Calculated properties

At the DFT-LDA level, a neutral Al vacancy (site 3 of 3) in Ca2YAl9 in R-3m (48-atom cell, from the pure elements) (remark: doubtful: it includes the strain energy of another functional's geometry) shows an E$_{form}$ of 1.13 eV.
At the GGA-PBEsol level, Bi at the Mg position ($\mathrm{Bi_{Mg}}$) (site 2 of 2) in Mg$_{3}$O$_{8}$V$_{2}$ in Cmce (1 in 6) shows a substitution energy of 5.45 eV.
According to SOGGA, a Co$_{4}$Ni$_{5}$(100) slab in I4/mmm (14.7 Å film) has a calculated band gap E$_{g}$ of 0.00 eV.
According to HSE, Mg3ZnO4 in Cm has an average volume per atom of 11.8 Å³/atom.
At the DFT-LDA level, Au$_{2}$CuSc$_{3}$ in P4/mmm shows a DOS near E$_{F}$ (about ±0.2 eV) of 0.775 states/eV per atom.
According to r²SCAN, neutral Si on the Pt site (SiPt) in Ca$_{2}$PtSi in R3m (28-atom cell) has an average outward breathing displacement of the defect's nearest neighbours of -0.021 Å and a largest host-atom relaxation distance of 0.067 Å.
According to HSE, a neutral missing Ta atom (VTa) (next to 12 Co, 3 Ta and 1 W) in Co$_{8}$NbTa$_{2}$W in P3m1 (36-atom cell) has a DOS near E$_{F}$ (about ±0.4 eV) of 0.519 states/eV per atom, a DOS spin polarization near E$_{F}$ of -7.51 %, a total spin moment m$_{s}$ of the cell of 50.91 Bohr magnetons and a max. atomic spin moment m$_{s}$ of 2.182 Bohr magnetons.
At the r²SCAN level, a neutral missing Se atom (VSe) (site 1 of 3) in Hg$_{7}$Se$_{3}$Te$_{4}$ in Cm (42-atom cell) shows an average outward breathing displacement of the defect's nearest neighbours of -0.016 Å and a largest host-atom relaxation distance of 2.132 Å.
According to HSE, Cs substituting for Rb in RbCaH2F in P4/mmm (1 in 6) has a calculated largest E$_{g}$ near the Fermi energy of 4.249 eV and a calculated E$_{LUMO}$ − E$_{HOMO}$ of 4.249 eV.
At the HSE level, an InIrO$_{4}$(001) slab in P2/c (5.3 Å film) (remark: doubtful) shows an electron affinity (EA) of 5.63 eV.
At the r²SCAN level, a CrIrNi(010) slab in P2$_{1}$/m (4.2 Å film) shows a work function of 5.12 eV.
At the r2SCAN+D4 level, ordered HgSe$_{0.6}$Te$_{0.4}$ in Imm2 shows a formation energy from the elements of -0.21 eV/atom.